DFT results

amorphous Al2O3 with 7.2 F per nm², tetrakis(dimethylamido)hafnium adsorbed on a full inhibitor layer of aniline (bound by aniline → aniline*; 0.9 per nm²), 1.11 nm² cell; transition-state theory on rev-vdW-DF2//r2SCAN+rVV10 (remark: not checked against measurements; one patch of a glass that a learned potential made; the slab has a lower form; with estimated vibrations); Arrhenius activation energy of molecular desorption at 250 °C 1.23 eV; log10[k_des,mol (s⁻¹)] at 150 °C 7.0; log10[k_des,mol (s⁻¹)] at 250 °C 9.9; log10[k_des,mol (s⁻¹)] at 350 °C 11.8
clean Co(0001), reaction CoCp2 → Co(C5H5)* + C5H5* (CoCp2 = bis(cyclopentadienyl)cobalt) at a full inhibitor layer of acetic acid (bound by AcOH → C2H3O2* + ½ H2; 6.8 per nm²), less one molecule per cell,, 1.47 nm² supercell; r2SCAN+rVV10 (remark: not checked against measurements; a structure isn't fully relaxed; from a constrained structure, not a true saddle; its electronic state is in doubt; the inhibitors move aside, over an unknown barrier); surface reaction barrier starting from the adsorbed state 3.99 eV
Cl-passivated Si0.5Ge0.5(100)-(2×1) surface, one Cl on each dimer atom, against amorphous SiO2 with an OH density of 4.1 per nm², initial uptake of SiH3Cl with no inhibitor, partial pressure of the precursor: 10 Pa; transition-state theory on r2SCAN+rVV10 (no better than guessing on published processes) (remark: this method missed its lab check on sticking probabilities; first steps on ideal surfaces, not a film's selectivity; one patch of a glass that a learned potential made; the limits are for a further step that takes 1 s or no time; the slab has a lower form; this approach missed its lab check on selectivity; uptake on Cl-terminated SiGe may be too low); log10[r_uptake(Cl-terminated SiGe)/r_uptake(SiO2)] at 400 °C (lower bound) -18.3; log10[r_uptake(Cl-terminated SiGe)/r_uptake(SiO2)] at 500 °C (lower bound) -17.7; log10[r_uptake(Cl-terminated SiGe)/r_uptake(SiO2)] at 600 °C (lower bound) -17.2; log10 uptake rate ratio (Cl-terminated SiGe over SiO2, 400 °C, upper bound) -5.6; log10 uptake rate ratio (Cl-terminated SiGe over SiO2, 500 °C, upper bound) -4.9; log10 uptake rate ratio (Cl-terminated SiGe over SiO2, 600 °C, upper bound) -4.3
amorphous SiO2 with 4.1 OH/nm², reaction O-H* + ZrCp(NMe2)3 → O-Zr(C5H5)(NMe2)2* + HNMe2 (ZrCp(NMe2)3 = (cyclopentadienyl)tris(dimethylamido)zirconium) at a full inhibitor layer of (dimethylamino)trimethylsilane (bound by SiMe3(NMe2) + H* → SiC3H9* + C2H7N; 2.8 per nm²), less one molecule per cell,, 1.45 nm² supercell, gas pressure 10 Pa; transition-state theory on optB88-vdW//r2SCAN+rVV10 (remark: not checked against measurements; an unconfirmed saddle; one patch of a glass that a learned potential made; the separated products may be too high; the slab has a lower form; with estimated vibrations); log10 of the net turnover frequency in s⁻¹ at 150 °C, neglecting competing reactions 4.2; log10 of the net turnover frequency in s⁻¹ at 250 °C, neglecting competing reactions 4.0; log10 of the net turnover frequency in s⁻¹ at 350 °C, neglecting competing reactions 3.2
amorphous HfO2 with 6.7 OH per nm², (cyclopentadienyl)trimethoxohafnium adsorbed on a full inhibitor layer of butanethiol (bound by BuSH + OH* → C4H9S* + H2O; 3.3 per nm²), 1.19 nm² cell; transition-state theory on HSE06-D3(BJ)//r2SCAN+rVV10 (remark: not checked against measurements; one patch of a glass that a learned potential made; with estimated vibrations); Arrhenius activation energy of molecular desorption at 250 °C 0.66 eV; log10[k_des,mol (s⁻¹)] at 150 °C 10.4; log10[k_des,mol (s⁻¹)] at 250 °C 12.0; log10[k_des,mol (s⁻¹)] at 350 °C 13.0
bare W(110), WOCl4 adsorbed on a full inhibitor layer of butanethiol (bound by BuSH → C4H9S* + ½ H2; 6.1 per nm²), 1.48 nm² cell; transition-state theory on rev-vdW-DF2//r2SCAN+rVV10 (remark: not checked against measurements; the adsorbed precursor is ionized, so this holds only at about one per cell; with estimated vibrations); Arrhenius activation energy of molecular desorption at 400 °C 1.03 eV; log10[k_des,mol (s⁻¹)] at 250 °C 6.8; log10[k_des,mol (s⁻¹)] at 400 °C 9.0; log10[k_des,mol (s⁻¹)] at 550 °C 10.4
native oxide of molybdenum, modeled as amorphous MoO3 with 4.1 OH per nm², reaction C6H11* + H2 → C6H12 + H* at a full inhibitor layer of 3-hexyne (bound by hexyne + H* → C6H11*; 2.7 per nm²), 1.46 nm² supercell, gas pressure 10 Pa; transition-state theory on rev-vdW-DF2//r2SCAN+rVV10 (remark: r2SCAN+rVV10 missed its lab check on layers' densities and losses; one patch of a glass that a learned potential made; the loss may only thin the layer); log10 of the net turnover frequency in s⁻¹ at 150 °C, neglecting competing reactions -16.9; log10 of the net turnover frequency in s⁻¹ at 250 °C, neglecting competing reactions -13.0; log10 of the net turnover frequency in s⁻¹ at 350 °C, neglecting competing reactions -10.3; log10 of the net turnover frequency in s⁻¹ at 450 °C, neglecting competing reactions -8.4
(0001) face of AlN with NH2 on three quarters of the surface aluminum atoms and NH3 on the remainder, after MoO2Br2 converts one N-H* site to N-MoO2Br* with loss of HBr, reaction MoO2Br* + H2 → MoHO2* + HBr, 1.00 nm² supercell; r2SCAN+rVV10 (remark: the polar slab has an unscreened field; the precursor's own reaction is doubtful); Mo-H distance of the bond formed in the reaction, in the product geometry 1.75 angstrom
clean Cu(111), reaction [C6H6N]* + Hf(MeCp)2Me2 → Me* + [C6H6N]Hf(MeCp)2Me (Hf(MeCp)2Me2 = dimethylbis(methylcyclopentadienyl)hafnium) at a full inhibitor layer of aniline (bound by aniline → C6H6N* + ½ H2; 5.4 per nm²), 1.48 nm² supercell, gas pressure 10 Pa; transition-state theory on optB88-vdW//r2SCAN+rVV10 (remark: not checked against measurements; a surface atom is drawn up, over an unknown barrier; an inhibitor lifts off the surface, over an unknown barrier; an unconfirmed saddle; with estimated vibrations); E_a(from adsorbed state, 250 °C) in the Arrhenius rate law 1.51 eV; log10 of the forward rate constant from the adsorbed state (s⁻¹) at 250 °C -2.3; log10 of the backward rate constant (s⁻¹) at 250 °C 7.6; log10 of the reactive sticking coefficient at 250 °C -17.2
bare Pt(111), reaction Ru(tmm)(CO)3 → Ru(tmm)(CO)2* + CO* (Ru(tmm)(CO)3 = tricarbonyl(trimethylenemethane)ruthenium) at a full inhibitor layer of pyridine (bound by pyridine → C5H4N* + ½ H2; 4.2 per nm²), less one molecule per cell,, 1.67 nm² cell, gas at 10 Pa; transition-state theory on rev-vdW-DF2//r2SCAN+rVV10 (remark: not checked against measurements; from a constrained structure, not a true saddle; the inhibitors move aside, over an unknown barrier; the product can fall back, so it assumes a further step that takes 1 s; the top may be a constrained point on the way into the layer; with estimated vibrations); log10 of the net turnover frequency in s⁻¹ at 150 °C, neglecting competing reactions -5.8; log10 of the net turnover frequency in s⁻¹ at 250 °C, neglecting competing reactions -7.1; log10 of the net turnover frequency in s⁻¹ at 350 °C, neglecting competing reactions -8.1
OH- and H-passivated Si(100)-(2×1) with one of each on every dimer and the OH groups lined up on a single side of the row, tricarbonyl(trimethylenemethane)ruthenium adsorbed on a full inhibitor layer of (dimethylamino)trimethylsilane (bound by SiMe3(NMe2) + H* → SiC3H9* + C2H7N; 3.4 per nm²), 1.18 nm² supercell; HSE06-D3(BJ)//r2SCAN+rVV10 (remark: not checked against measurements); adsorption energy of the intact molecule, negative when bound -0.42 eV
bare Mo(110), reaction AlCl3 → AlCl2* + Cl* at a full inhibitor layer of butanethiol (bound by BuSH → C4H9S* + ½ H2; 5.9 per nm²), less one molecule per cell,, 1.54 nm² cell; optB88-vdW//r2SCAN+rVV10 (remark: not checked against measurements); energy of the adsorbed products relative to the separated reactants -1.64 eV
clean Ru(0001), tetrakis(dimethylamido)hafnium adsorbed on a full inhibitor layer of 1,3-diisopropylimidazol-2-ylidene (bound by IiPr → C9H15N2* + ½ H2; 1.9 per nm²), 1.57 nm² supercell; rev-vdW-DF2//r2SCAN+rVV10 (remark: not checked against measurements); adsorption energy of the intact molecule, negative when bound -0.64 eV
β-Si3N4(0001) with 6.0 OH and 6.0 NH per nm², carrying the product of O-H* + Ru(PhEt)(Et-chd) → O-Ru(PhEt)(Et-chd·H)*, H2 adsorbed, 1.50 nm² supercell, gas pressure 10 Pa; transition-state theory on r2SCAN+rVV10 (remark: not checked against measurements; the slab has a lower form); log10 θ_mol,eq (fractional, non-reactive) at 250 °C -7.7
bare Rh(111), reaction Ru(tmm)(CO)3 → C7H5O3Ru* + H* (by C-H scission; Ru(tmm)(CO)3 = tricarbonyl(trimethylenemethane)ruthenium) at a full inhibitor layer of aniline (bound by aniline → C6H6N* + ½ H2; 3.0 per nm²), 0.99 nm² cell, gas at 10 Pa; transition-state theory on rev-vdW-DF2//r2SCAN+rVV10 (remark: not checked against measurements; its electronic state is in doubt; r2SCAN+rVV10's magnetism here may be an artefact; with estimated vibrations); E_a(from adsorbed state, 250 °C) in the Arrhenius rate law 1.77 eV; log10 of the forward rate constant from the adsorbed state (s⁻¹) at 250 °C -5.8; log10 of the backward rate constant (s⁻¹) at 250 °C 9.3; log10 of the reactive sticking coefficient at 250 °C -18.1
amorphous WO3 with 4.1 OH per nm² (a model of tungsten's native oxide), carrying the product of O-H* + Mo(NMe2)4 → O-Mo(NMe2)3* + HNMe2, H2 adsorbed, 1.46 nm² supercell; transition-state theory on optB88-vdW//r2SCAN+rVV10 (remark: not checked against measurements; one patch of a glass that a learned potential made; the precursor's own reaction is doubtful); Arrhenius activation energy of molecular desorption at 250 °C 0.01 eV; log10[k_des,mol (s⁻¹)] at 150 °C 12.4; log10[k_des,mol (s⁻¹)] at 250 °C 12.5; log10[k_des,mol (s⁻¹)] at 350 °C 12.5; log10[k_des,mol (s⁻¹)] at 450 °C 12.5
bare C54-TiSi2(001), tricarbonyl(trimethylenemethane)ruthenium adsorbed on a full inhibitor layer of bis(dimethylamino)dimethylsilane (bound by SiMe2(NMe2)2 → SiC4H12N* + C2H6N*; 1.3 per nm²), 1.57 nm² cell, gas at 10 Pa; transition-state theory on optB88-vdW//r2SCAN+rVV10 (remark: not checked against measurements; the adsorbed molecule has taken so much charge that it has all but reacted; the slab has a lower form; with estimated vibrations); log10 θ_mol,eq (fractional, non-reactive) at 250 °C -1.7
θ-TaN(0001) bearing a full NH overlayer in the N sites of the following layer, MoCl5 adsorbed, 0.89 nm² supercell; rev-vdW-DF2//r2SCAN+rVV10 (remark: not checked against measurements; crowded by its periodic images; includes a change of the surface's moments; its electronic state is in doubt; the adsorbed molecule is an ion); adsorption energy of the intact molecule, negative when bound -1.48 eV
amorphous InGaZnO4 with 6.9 OH per nm², reaction Ru(dmbd)(CO)3 → Ru(dmbd)(CO)2* + CO (Ru(dmbd)(CO)3 = tricarbonyl(2,3-dimethylbutadiene)ruthenium), 1.16 nm² cell; r2SCAN+rVV10 (remark: not checked against measurements; one patch of a glass that a learned potential made; the slab has a lower form); energy of the adsorbed products relative to the separated reactants 0.04 eV; reaction energy to the fully separated products, referenced to the separated reactants 0.38 eV; by-product desorption energy 0.34 eV
clean TiN(100) surface, reaction TiBr4 → TiBr3* + Br* at a full inhibitor layer of aniline (bound by aniline → C6H6N* + ½ H2; 4.5 per nm²), less one molecule per cell,, 1.78 nm² supercell; rev-vdW-DF2//r2SCAN+rVV10 (remark: not checked against measurements); energy of the adsorbed products relative to the separated reactants -0.53 eV
Ge(100)-(2×1), with one H on each dimer atom, Si2H6 adsorbed, 1.28 nm² cell; r2SCAN+rVV10 (remark: not checked against measurements); adsorption energy of the intact molecule, negative when bound -0.37 eV
Ru(0001) surface covered by disordered RuO2 with 3.8 OH/nm² (Ru native-oxide model), reaction Hf(NMe2)4 → C8H23HfN4* + H* (by C-H scission; Hf(NMe2)4 = tetrakis(dimethylamido)hafnium) at a full inhibitor layer of bis(dimethylamino)dimethylsilane (bound by SiMe2(NMe2)2 + H* → SiC4H12N* + C2H7N; 1.9 per nm²), 1.57 nm² supercell, gas pressure 10 Pa; transition-state theory on rev-vdW-DF2//r2SCAN+rVV10 (remark: not checked against measurements; its electronic state is in doubt; one patch of a glass that a learned potential made; with estimated vibrations); log10 of the net turnover frequency in s⁻¹ at 150 °C, neglecting competing reactions -9.5; log10 of the net turnover frequency in s⁻¹ at 250 °C, neglecting competing reactions -8.7; log10 of the net turnover frequency in s⁻¹ at 350 °C, neglecting competing reactions -8.1
hydroxylated wz-ZnO(0001) slab with a bridging OH surface density of 5.6 nm⁻², reaction C3H9OSi* + H* → C3H10OSi at a full inhibitor layer of (dimethylamino)trimethylsilane (bound by SiMe3(NMe2) + H* → SiC3H9* + C2H7N; 2.8 per nm²), 1.44 nm² supercell; transition-state theory on HSE06-D3(BJ)//r2SCAN+rVV10 (remark: r2SCAN+rVV10 missed its lab check on layers' densities and losses; the polar slab has an unscreened field; the saddle may be that of another motion); forward Arrhenius activation energy at 250 °C 1.60 eV; log10 of the forward rate constant in s⁻¹ at 250 °C -2.2; log10 of the backward rate constant (s⁻¹) at 250 °C 9.0
Cu2O(100) slab with 5.6 bridge-bonded OH per nm² (native Cu oxide model), reaction Si(nPr)(OMe)3 → Si(nPr)(OMe)2* + OMe* (with one of the surface's OH pulled off it and onto the Si in the product's settled form, so that the unit has no bond to the surface; Si(nPr)(OMe)3 = trimethoxy(propyl)silane), 1.43 nm² supercell; r2SCAN+rVV10 (remark: not checked against measurements; a product has no bond to the surface, and might desorb); reaction energy to the adsorbed products relative to the separated reactants (annealed surface) -1.23 eV